First-principles data

According to mBEEF, a sheet of ordered ZrS$_{1.5}$Se$_{0.5}$ in Pmn2$_{1}$, no. 31 (1 ML) has a CBM depth below vacuum of 5.40 eV.

According to PBEsol, the (100) surface of Cs2RuO2Cl4 in I4/mmm (14.5 Å film) has a CBM depth below vacuum of 5.12 eV.

At the r2SCAN level, a sheet of ordered In$_{0.75}$Ga$_{0.25}$Te$_{0.125}$Se$_{0.875}$ (remark: doubtful) shows a CBM depth below vacuum of 4.11 eV.

According to HSE06, the (100) surface plane of ordered BeHg$_{0.5}$Zn$_{1.5}$S$_{3}$ in C2, no. 5 (slab thickness = 16.7 Å) has a CBM depth below vacuum of 3.39 eV.

At the HSE06 level, the (010) surface plane of InAuZrTe$_{3}$ (indium gold zirconium telluride) in P2$_{1}$/m, no. 11 (slab thickness = 4.1 Å) shows a CBM depth below vacuum of 4.01 eV.

According to HSE06, the (010) surface plane of TlI$_{3}$ (thallium iodide) in Pnma, no. 62 (slab thickness = 12.4 Å) has a CBM depth below vacuum of 4.04 eV.

According to HSE06, the (010) surface plane of CdHg$_{4}$ZnS$_{6}$ (cadmium mercury zinc sulfide) in Cm, no. 8 (slab thickness = 18.4 Å) has a CBM depth below vacuum of 4.90 eV.

At the r2SCAN level, the (010) surface plane of NbVO$_{5}$ (niobium vanadium oxide) in P2$_{1}$/m, no. 11 (slab thickness = 5.5 Å) shows a CBM depth below vacuum of 4.94 eV.

According to HSE12s, the (010) surface plane of SrSiO$_{3}$ in Pna2$_{1}$, no. 33 (slab thickness = 5.6 Å) has a CBM depth below vacuum of 1.28 eV.

According to SOGGA, the (110) surface plane of Cu$_{2}$HfS$_{3}$ (copper hafnium sulfide) in C2/m, no. 12 (slab thickness = 3.6 Å) has a CBM depth below vacuum of 4.25 eV.

According to PBEsol, the (11-20) surface of BeZn3Se4 in R3m (9.7 Å film) has a CBM depth below vacuum of 3.62 eV.

According to LDA, the (100) surface plane of TiRb$_{2}$Cl$_{4}$Br$_{2}$ in I4/mmm, no. 139 (slab thickness = 3.6 Å) has a CBM depth below vacuum of 4.65 eV.

At the r2SCAN level, the (010) surface of Tl2PdClBr3 in Amm2 (15.2 Å film) shows a CBM depth below vacuum of 4.10 eV.

At the r2SCAN+D3(BJ) level, the (010) surface of Ba3MgGe2 in Ibam (7.7 Å film) shows a CBM depth below vacuum of 1.62 eV.

At the TASK level, a (110) film of Ba$_{2}$AuP (barium gold phosphide) (about 8 Å thick, orientation given in the ordered crystal's axes, with antimony in place of the outermost phosphorus) shows a CBM depth below vacuum of 1.96 eV.

According to HSE06, the (100) surface plane of ZnSb$_{2}$ (zinc antimonide) in P4$_{3}$2$_{1}$2, no. 96 (slab thickness = 8.9 Å) has a CBM depth below vacuum of 3.85 eV.

At the r2SCAN level, the (001) surface plane of wolframite-type FeMoO₄ (7.3 Å slab) shows a CBM depth below vacuum of 5.54 eV.

According to mTASK, the (110) surface plane of β-PbO$_{2}$ in P4$_{2}$/mnm, no. 136 (slab thickness = 10.6 Å) has a CBM depth below vacuum of 6.77 eV.

At the HISS level, the (110) surface plane of CdRbGeAs$_{2}$ in P$\bar{1}$, no. 2 (slab thickness = 12.5 Å) shows a CBM depth below vacuum of 2.40 eV.

At the PBEsol level, a sheet of Mo$_{4}$TiS$_{8}$Se$_{2}$ (remark: doubtful) shows a CBM depth below vacuum of 5.62 eV.

At the optB88-vdW level, the (11-20) surface of SrPdF6 in R-3m (10.9 Å film) shows a CBM depth below vacuum of 6.71 eV.

At the optB88-vdW level, the (100) surface plane of K$_{2}$CdCl$_{4}$ (potassium cadmium chloride) in C2/m, no. 12 (slab thickness = 5.7 Å) shows a CBM depth below vacuum of 2.44 eV.

According to LDA, the (110) surface plane of frankdicksonite (BaF$_{2}$) (slab thickness = 10.9 Å) has a CBM depth below vacuum of 1.05 eV.

According to HSE06, the (001) surface of Ni2PtF8 in C2/m (8.3 Å film) (remark: not the ground state) has a CBM depth below vacuum of 4.79 eV.

According to LDA, a (10-10) film of MgCd$_{2}$S$_{3}$ (magnesium cadmium sulfide) (slab thickness ca. 10 Å, Miller indices {211} in the underlying cubic lattice, Zn substitution at the outermost Cd positions) has a CBM depth below vacuum of 5.04 eV.

At the SCAN+rVV10 level, a sheet of Sn2GeS2Se4 in C2/m (1 layer) shows a CBM depth below vacuum of 5.47 eV.

According to LDA, the (100) surface of InGa2As2Sb in I-4m2 (4.2 Å film) has a CBM depth below vacuum of 4.07 eV.

At the N12-SX level, the (100) surface plane of GaCu$_{2}$AsSe$_{4}$ in I$\bar{4}$2m, no. 121 (slab thickness = 14.2 Å) shows a CBM depth below vacuum of 4.26 eV.

According to r2SCAN+D3(BJ), a sheet of In2SeS in Pmn21 (3 layers) has a CBM depth below vacuum of 4.53 eV.

At the HLE17 level, the (001) surface of HfS2 in Fd-3m (5.1 Å film) shows a CBM depth below vacuum of 5.58 eV.

According to TM, the (110) surface of InHBr in C2/m (12.7 Å film) (remark: doubtful: the cells may differ in a second way, such as a distortion that only some of them made, so their differences needn't come from the stated change) has a CBM depth below vacuum of 3.12 eV.

At the TASK level, the (010) surface plane of Mg$_{3}$S$_{2}$Se in Immm, no. 71 (slab thickness = 10.6 Å) shows a CBM depth below vacuum of 0.77 eV.